DFT results

HSE12+SOC predicts that an ordered Ba0.5Ca1.5Ge(110) slab in Pmc21 (8.6 Å slab) has a calculated band gap E_g of 0.60 eV.

MGGAC gives SrHfO3 in Ima2 a calculated band gap E_g of 3.95 eV. Experiment gives SrHfO3 (cubic perovskite, Pm-3m) a band gap of 6.1 eV.

DFT-HSE06 gives a thin (110)-oriented layer of Fe4PtNi (≈8-Å-thick layer with the outermost Fe substituted by Ru, indices in the ordered crystal's lattice basis) a calculated band gap E_g of 0.00 eV.

DFT-HSE06 gives a Bi2Ge2O7(110) slab in C2/m (11.3 Å slab) a calculated band gap E_g of 3.46 eV.

DFT-r2SCAN predicts that a BaZnSe2(001) slab in Pnma (22.8 Å slab) has a calculated band gap E_g of 1.94 eV.

GFN1-xTB (tight binding) gives GeC7 in Cm a calculated band gap E_g of 1.79 eV.

HSE12s predicts that a thin (001)-oriented layer of Ni3GeSi2 (~8 Å thick ({101} of the parent tetragonal lattice), outermost Ni replaced by Pt) has a calculated band gap E_g of 0.00 eV.

DFT-HSE06 gives Al3BAs2P2 in Cm a calculated band gap E_g of 1.69 eV.

r2SCANh predicts that ordered Cd0.5Hg0.25Zn0.25Te in P1 has a calculated band gap E_g of 1.23 eV.

DFT (LDA) predicts that In3SbS6 in P21/m has a calculated band gap E_g of 1.38 eV.

DFT-r2SCAN predicts that Bi2SbTe4 in Imma has a calculated band gap E_g of 0.00 eV.

HLE17 predicts that a Mg2Au3Ag4(100) slab in C2/m (8.7 Å slab) has a calculated band gap E_g of 0.00 eV.